Task: estimate the r²SCAN+rVV10 result for tetragonal RbPb$_2$Sn$_2$(100) [I4/mmm, No. 139].
Answer: workfunction 3.53 eV

Q: What does HSE06 give for tetragonal YBi(PO$_4$)$_2$ [I-4m2, No. 119]?
A: The net magnetic moment μ is 0.00 μB per atom.

Task: estimate the r²SCAN result for trigonal SrFeSbO$_6$(11-22) [P312, No. 149].
Answer: surface energy per unit area 0.99 J m-2

Q: What does r²SCAN give for monoclinic HfTi$_5$N$_5$ [C2/m, No. 12]?
A: The ρ is 6.84 g/cc, the energy above the convex hull of competing phases is 37 meV/atom, the energy of cohesion is 6.70 eV atom⁻¹ and the density of states at the Fermi energy is 0.50 per eV per atom.

Q: What does r²SCAN give for orthorhombic TiTa$_2$Mo [Immm, No. 71]?
A: The mean atomic volume is 17.1 Å³/atom.

Task: estimate the r²SCAN+D4 result for rhombohedral LaWN$_3$ [R3m, No. 160].
Answer: ρ 9.38 g/cc and energy above the convex hull of competing phases 19 meV/atom

Task: estimate the r²SCAN+rVV10 result for monoclinic Tl$_2$HfSeS$_2$ [P2$_1$/m, No. 11].
Answer: modulus of rigidity 19 GPa and modulus of elasticity in tension 49 GPa

Task: estimate the Boltzmann equation in PET-MAD, on a structure that the potential relaxed and DFT didn't result for tetragonal CdGeAs$_2$ [I-42d, No. 122] (temperature: 300).
Answer: directionally averaged lattice contribution to the thermal conductivity at 300 K (MLFF + BTE) 8.31 W/m-K, lattice contribution to the thermal conductivity at 300 K, maximum over all directions (Boltzmann transport, machine-learnt potential) 8.45 W/m-K, κ$_L$ along the lowest-κ direction at 300 K (MLIP, BTE) 8.24 W/m-K, κ$_L$ anisotropy (max/min) at 300 K from the phonon BTE with an ML potential 1.03, direction-averaged LTC in the isotopically pure limit at 300 K (MLP-based phonon BTE) 8.41 W/m-K and average phonon broadening relative to mode frequency at 300 K from the BTE with a machine-learning force field 1.20 %
Experiment gives it a thermal conductivity of 0.042 W/(cm K), or 4.2 W/(m K) (chalcopyrite, single crystal).